{"formula": "reaction SiHBr* → SiH* + Br* on Si-terminated ZrSi2(021) (axes c < a < b)", "xc": "RPBE//rev-vdW-DF2", "remark": "not checked against measurements", "reaction energy (each species adsorbed separately) [eV]": -0.67}